Q: What does DFT-r2SCAN give for W2P(110) in P2_1/m?
A: The work function φ is 4.69 eV.

Task: estimate the r2SCAN+U result for WO2 in P4_2/mnm.
Answer: largest local moment 1.01 μ_B, saturation magnetization 0.67 T, magnitude of the spin polarization at the Fermi level 100 % and energy by which FM order is favored over the best competing order 19 meV per magnetic atom

Q: What does DFT-HSE06 give for Ca2GaTaO6 in P21/c?
A: The formation enthalpy is -2.86 eV/atom.

Task: estimate the DFT-r2SCAN result for Cd2OsO6 in P4_2/mnm.
Answer: ρ 7.22 g/cc, decomposition energy ΔE_d (compound minus competing phases) 80 meV per atom and atomisation energy per atom 4.08 eV/atom